Calculated properties

Formula & Space group & Functional & Lattice constant a [Å] & Lattice constant c [Å] \\
\hline
In3GaSe2S2 & R3m & PBE+D3(BJ) & 3.889 & 48.49 \\
WMoO6 & P4/n & PBE & 5.278 & 8.156 \\